NaReF₆ (Fm3̄m), (001) facet, 8.4 Å thin film by DFT (LDA) -> work function Φ 6.1 eV
NbMnIrAl (F-43m), (110) surface, 4.3 Å film by DFT (PBEsol) -> work function Φ 4.5 eV
ScZnIn2 (Cmcm), (001) surface, 9.9 Å film by DFT (r2SCAN) -> work function Φ 4.0 eV
MnAl₄ (I4/m), (110) facet, 4.4 Å thin film by TASK (remark: doubtful) -> work function Φ 4.0 eV
Sr₂Ru₃O₈ (C2/m), (110) facet, 10.8 Å thin film by AM05 (remark: doubtful) -> work function Φ 3.3 eV
Hf₄GaSnN₂ (P6̄m2), (112̄0) facet, 6.4 Å thin film by DFT (PBEsol) -> work function Φ 3.7 eV
AuBi, (001) slab, approximately 12 Å thick, with Ag on the outermost Au sites by DFT (r2SCAN) (remark: doubtful) -> work function Φ 4.4 eV
ScCo₆Ge₆ (P6/mmm), (101̄1) facet, 11.3 Å thin film by DFT (LDA) -> work function Φ 4.9 eV
LaAuAgGe2 (I-4m2), (100) surface, 4.4 Å film by r2SCAN+SOC -> work function Φ 3.9 eV
Ta₃Cr (P4/mmm), (110) facet, 6.7 Å thin film by DFT (PBEsol) -> work function Φ 4.8 eV
Co₄Ni₅ (I4/mmm), (001) facet, 5.2 Å thin film by DFT (r2SCAN) -> work function Φ 4.7 eV
Zr₄N₅ (I4/m), (100) facet, 10.8 Å thin film by DFT (r2SCAN) -> work function Φ 2.3 eV
Rh₂PdSn (I4/mmm), (100) facet, 6.1 Å thin film by mBEEF -> work function Φ 4.8 eV
Pd₈AuIn₂ (Immm), (010) facet, 10.6 Å thin film by DFT (r2SCAN) -> work function Φ 4.9 eV
Ta₂NbAl₂, (100) slab, around 14 Å in thickness, indices relative to the ordered structure's axes, outermost Al exchanged for Zn by DFT (PBEsol) -> work function Φ 4.3 eV
WReS₄ (Cm), free-standing 2D crystal, number of layers: 1 by MS-PBEl -> work function Φ 4.2 eV
CaRhP (I4₁md), (100) facet, 8.2 Å thin film by DFT (LDA) -> work function Φ 3.1 eV
Ru₂Ir₂CuAl₃ (R3̄m), (112̄0) facet, 4.2 Å thin film by DFT (PBEsol) -> work function Φ 4.9 eV
CoNiCuAl₃ (P4mm), (110) facet, 6.1 Å thin film by DFT (r2SCAN) (remark: doubtful) -> work function Φ 4.8 eV
PdIn, (001) slab, approximately 10 Å thick, with Cd on the outermost In sites by DFT (r2SCAN) -> work function Φ 4.4 eV
CaY4Pt5, (101) film, about 10 Å thick ({510} on the underlying cubic axes), with Au for the outermost Pt by N12 -> work function Φ 3.3 eV
InTeS (Cmcm), (110) facet, 11.3 Å thin film by DFT (PBEsol) -> work function Φ 4.9 eV
BaZnIn₃ (I4mm), (100) facet, 4.7 Å thin film by SCAN+rVV10 -> work function Φ 3.7 eV
PtAu₃ (P6̄m2), (112̄0) facet, 5.6 Å thin film by DFT (r2SCAN) -> work function Φ 5.1 eV
Sc₂Sb (P4/nmm), (101) facet, 14.7 Å thin film by r2SCAN+SOC -> work function Φ 2.8 eV
Y2PtTe (R-3m), (11-20) surface, 10.2 Å film by hybrid DFT (HSE06) -> work function Φ 3.4 eV
IrPt₈ (I4/mmm), (100) facet, 8.3 Å thin film by v2-sregTM -> work function Φ 5.4 eV
BaYIn2 (P4/mmm), (110) surface, 8.3 Å film by DFT (PBEsol) -> work function Φ 3.2 eV
LaYAu₄, (101) slab, approximately 10 Å thick, with Pd on the outermost Au sites by DFT (r2SCAN) -> work function Φ 3.9 eV
LaCoC (P2₁/c), (010) facet, 9.3 Å thin film by DFT (PBEsol) -> work function Φ 2.6 eV
Mg₆AuZn (I4/mmm), (100) facet, 9.1 Å thin film by hybrid DFT (HSE06) -> work function Φ 3.9 eV
HfMo₂Ga₂ (P4/mbm), (101) facet, 10.6 Å thin film by optB88-vdW -> work function Φ 3.7 eV